Computed values

We ran r2SCAN meta-GGA on orthorhombic TaO<sub>2</sub>Br (Cmcm, No. 63) and found that its electronic permittivity is 5.11. We ran r2SCAN meta-GGA on tetragonal CaTiN<sub>2</sub> (P4/nmm, No. 129) and found that its electronic permittivity is 7.38, its lowest optical vibration at Γ is 130 cm⁻¹ and its highest vibration at Γ, with the longitudinal shift is 877 cm⁻¹. When tetragonal NaSrN (P4/nmm, No. 129) is calculated with r2SCAN meta-GGA, the electronic permittivity is 6.32, the lowest optical vibration at Γ is 55 cm⁻¹, the highest vibration at Γ, with the longitudinal shift is 428 cm⁻¹, the lowest polar vibration is 55 cm⁻¹ and the static birefringence is 6.99. We ran r2SCAN meta-GGA on LiHfNSe (Pmmn) and found that its electronic permittivity is 6.67.